Calculated properties

amorphous InGaZnO4 quenched at 3 K/ps, Ga atom (bonded to 5 O; to 6 O without the defect; 2.06 Å from the defect) at an O vacancy (charge 0; the missing O was bonded to 2 In, 1 Ga and 1 Zn; nearest metals Zn at 1.5 Å, In at 1.9 Å, Ga at 2.1 Å, In at 3.0 Å and Ga at 3.6 Å)
functional: r²SCAN
remark: not checked against measurements; a learned potential made the glass; includes a lasting rearrangement of the glass; with the core hole its sign may differ
initial-state gallium 1s core-electron binding energy minus its mean value in the film without defects: 0.39 eV
change in the atom's initial-state Ga 1s binding energy on introducing the defect: 0.29 eV

w-CoO(0001) with a bridging OH density of 5.7 × 10¹⁴ cm⁻² (Co native oxide model), reaction O-H* + SiMe3(NMe2) → O-SiMe3* + HNMe2 (SiMe3(NMe2) = (dimethylamino)trimethylsilane), at a gas pressure of 10 Pa, in a 1.40 nm² simulation cell
functional: transition-state theory on r2SCAN+rVV10
remark: not checked against measurements; with estimated vibrations
Arrhenius activation energy of the gaseous product's desorption step, 250 °C: 0.39 eV
log₁₀ of the Arrhenius prefactor for desorption of the gaseous reaction product, in s⁻¹, at 250 °C: 16.3
log10(k_des/s⁻¹) of the gaseous product at 250 °C: 12.5

gaseous MoO(OSiF(OSiH3)2)Cl3
functional: ωB97X-D3(BJ)
total dipole moment: 2.48 D

a-In–Ga–Zn–O with cation ratio In:Ga:Zn = 4:2:3, O atom (bonded to 3 In and 1 Zn; 2.58 Å from the defect) at interstitial H (charge -1; as H on metal; nearest metals Ga at 1.8 Å, In at 1.8 Å, Zn at 2.5 Å, In at 2.8 Å and Ga at 2.8 Å)
functional: LAK on r2SCAN geometries
remark: such values missed their lab check; a learned potential made the glass; usually not the lowest form at this charge
C_Q(¹⁷O): -2.15 MHz

Al7BN8 in Cm, In on Al's site, an ordered alloy, on the 4b site with 4 N neighbours at a mean 1.90 Å
functional: DD-RSH-CAM
remark: the carriers may be the host's own; a charge may not be stable
minimum stable charge state: -2 e

intermediate in the gas-phase ligand metathesis ScCl3 + AlH(CH3)2 → ScHCl2 + Al(CH3)2Cl, singlet spin state, old bonds retained alongside the new
functional: PBE0-D3(BJ)//ωB97X-D3(BJ)
remark: not checked against measurements
298 K enthalpy referenced to the isolated reactants: -159.1 kJ mol⁻¹

O(ads) on bare p(2×2) Ge(100) with buckled Ge–Ge dimers, surface coverage 0.78 /nm²
functional: RPA@PBEsol//r2SCAN+rVV10
remark: not checked against measurements; a bond of the surface opens
adsorption energy, defined as E(adsorbate/surface) − E(surface) − E(free adsorbate): -4.88 eV

vacant O site in a stack of (010)-oriented monoclinic HfO2 between TiN(001) contacts with 7.5×10¹⁴ more O atoms per cm², monoclinic HfO2 region, 10.0 Å away from the last atomic plane of the electrode at interface 1, bonded to 3×Hf, 9.4×10¹³ cm⁻²
functional: r²SCAN
remark: one site in one model; not checked against measurements
formation energy with EF at the electrode Fermi level, relative to O2 molecules: 6.22 eV
electrode scavenging energy for this O, substituting an interior N that is pushed to or towards the interface, negative if favorable: 5.52 eV
reaction energy for O scavenging from this site by an existing N vacancy in the electrode (negative = exothermic): 1.03 eV
O transfer energy from this site to the nearer interface (negative = favourable): 3.91 eV